Calculations on the point defect V_Ti^{0} in Ti3HfN4 (space group Pm-3m, No. 221) (Ti-rich) with r2SCAN yield a defect formation energy without geometry optimisation of 3.46 eV and a net magnetic moment change Δμ of 0.0 μB.